{"formula": "β-gallia", "sg": "C2/m", "case": "potassium substitutional on gallium (K_Ga), charge +2, spin 2, on the Ga site with 4 O at a mean 1.84 Å, about C1 symmetry, nucleus: Ga with 6 O at 1.87 to 2.10 Å, 5.03 Å from the atom with the most spin", "xc": "r2SCAN on HSE06 geometries", "remark": "a lower, rearranged state exists; the ground state is unsure; the isotropic part lacks core polarization; in a test radical the isotropic part was over 25% off the all-electron value", "isotropic ⁶⁹Ga hyperfine coupling a [MHz]": -22.0, "axial ⁶⁹Ga hyperfine coupling b (A∥ = a + 2b) [MHz]": -0.36}
{"formula": "initially bare TiN(100), then modified (added H: 11.2 per nm²)", "case": "recoil ejection of TiH from the surface, kick along the outward normal to the group TiH as a whole, which has 4 Ti-N and 1 Ti-H bonds to the surface and whose Ti lies 2.67 Å below the highest atom, 0.71 nm² cell at 0 K, one trajectory after a recoil of 8.857 eV", "xc": "r2SCAN molecular dynamics", "force pulling the TiH back (at 107.63 fs) [eV/Å]": 0.57, "force pulling the TiH back (at 139.13 fs) [eV/Å]": 0.32, "force pulling the TiH back (at 176.63 fs) [eV/Å]": 0.21, "force pulling the TiH back (at 218.63 fs) [eV/Å]": 0.11}
{"formula": "indium gallium oxide (amorphous, 1 In per 1 Ga)", "case": "O atom (bonded to 2 In and 1 Ga; 2.54 Å from the defect) at an O vacancy (charge +2; the missing O was bonded to 3 In; nearest metals In at 2.7 Å, In at 2.7 Å, Ga at 2.8 Å, In at 2.9 Å and In at 3.2 Å)", "xc": "r2SCAN meta-GGA", "remark": "such values missed their lab check; a learned potential made the glass", "quadrupole coupling C_Q of ¹⁷O [MHz]": 5.17, "field-gradient asymmetry η": 0.17}
{"formula": "polar orthorhombic (Pca21) ZrO2 with Nb on 6.25% of the cation sites and N on 3.12% of the anion sites", "case": "stress-free, one quasi-random Zr30Nb2O62N2 cell, uniform polarization reversal with the polar and spacer layers swapping roles", "xc": "r2SCAN meta-GGA", "remark": "not checked against measurements", "energy of the reversed state relative to the start, with the dopants left in place [meV per formula unit]": 3.0, "spontaneous polarization (half the charge switched along c) [μC/cm²]": 51.9}
{"formula": "cubic SrTiO3 (Pm-3m) doped with Y on 12.5% of the Sr sites (2.1×10²¹ cm⁻³)", "case": "periodic dopants in charge state q = 0, undoped lattice parameters from r2SCAN, w/o SOC", "xc": "LAK on r2SCAN geometries", "remark": "not checked against measurements", "calculated band gap of the undoped host [eV]": 2.488}
{"formula": "La2Si2O7 glass", "case": "reaction La-O + H2 → La-H + H-O of one molecule with one La-O bond, at one 2.36 Å bond selected for low transition-state and product energies, attacked La coordinated by 7 O, leaving O by 3 La, La–O–La angles of 109° and 110° to the breaking bond", "xc": "rev-vdW-DF2 on r2SCAN+rVV10 geometries", "remark": "barely checked against measurements; a learned potential made the glass; probably about 0.2 eV too low, to judge by coupled cluster on molecules; the search is unsure in glasses with a metal; includes the molecule's move from another atom, where it may react more easily; the attacked bond doesn't fully break", "activation barrier (from the molecule's lowest state beside the bond) [eV]": 0.34}
{"formula": "amorphous In-Zn oxide (In:Zn = 1:1)", "case": "H atom (neighbours Zn at 1.65 Å (which has 3 O), In at 1.82 Å (4 O); nearest O at 2.72 and 2.91 Å) at an O vacancy holding one H (charge +1; as H on metal; the missing O was bonded to 1 In and 2 Zn; nearest metals Zn at 1.8 Å, In at 2.1 Å, Zn at 2.4 Å, Zn at 3.4 Å and Zn at 3.5 Å)", "xc": "HSE06 on r2SCAN geometries", "remark": "such values missed their lab check, which had only other elements; a learned potential made the glass; the structure isn't a minimum in HSE06", "quadrupole coupling C_Q of ²H [MHz]": 0.063, "field-gradient asymmetry η": 0.54}
{"formula": "a 6-atom Sn cluster on bare β-Si3N4(0001)", "case": "unreacted with the surface", "xc": "DFT (PBEsol)", "remark": "the same calculation in r2SCAN+rVV10 missed its lab check; the surface is metastable, as it has a lower form", "energy of the heaped or upright form less the flat-lying form [eV]": 1.65}